Calculated properties

formula	case	method	HSE06 valence-band density-of-states mass [m0]
α-H₂Mg	carriers: holes	PBEsol, with HSE06's band energies	8.83